Within PBEsol, Ag2PbBr4 (space group C2/m) (+1.5% biaxial strain in the (010) plane) is found to have a frequency of the lowest Γ-point optical mode (negative values denote imaginary frequencies) of 15.11 cm^-1.
Within HSE06, Hf2NbCN2 (space group I4/mmm) (remark: doubtful: it includes the strain energy of another functional's geometry) is found to have an E_form of -1.43 eV per atom.
Within r2SCAN, ordered Si0.5Ge0.5 (space group Imm2, #44) is found to have a maximum first-shell Si–neighbour separation r_max of 2.425 Å.
scandium bromide (space group R-3, #148) was studied in GW (G0W0 from HSE06), where its computed Eg equals 5.74 eV. Measurements on it find an optical gap of 3.5 eV (p to d band edge, approximate, optical absorption).
LaInSc2Te2 (space group P4mm, #99) was studied in r2SCAN, where its cell parameter a equals 4.473 Å, its cell length c equals 8.371 Å, its density equals 5.937 g cm⁻³, its mean nearest-neighbor separation equals 3.038 Å and its mean separation ⟨d⟩ between lanthanum and its 5 closest neighbors equals 3.390 Å.
AuCu I was studied in r2SCAN (remark: without LO-TO splitting), where its top zone-centre optical mode equals 193 cm^-1.
CsRbHfBr4I2 (space group Cm) was studied in PBEsol (remark: doubtful), where its electron band mass equals 1.21 m_0.
MgHgIn2F10 (space group P-1) was studied in PBEsol, where its computed smallest direct gap equals 2.490 eV.
Ru2AuAl3 (space group Cmmm, #65) was studied in SevenNet-l3i5 (machine-learned potential), where its Hill shear modulus equals 38.99 GPa, its E_Hill equals 108.8 GPa, its νH equals 0.395, its speed of sound (longitudinal, polycrystalline) equals 4.936 km/s, its S-wave velocity of the polycrystalline material equals 2.058 km/s and its Debye characteristic temperature from elastic data equals 284.7 K.
KSnHI2 (space group P21/m, #11) was studied in rVV10 (remark: doubtful), where its orientationally averaged effective hole mass (harmonic average) equals 1.475 m_0.
Within AM05, K2AcLaSe4 (space group P2/m) (on the lattice of K2AcLaS4) is found to have a computed smallest direct gap of 2.132 eV.
CaMgPd2Ge2 (space group P-3m1, #164) was studied in HSE06, where its density of states within about 0.2 eV of the Fermi energy equals 0.376 states/eV per atom.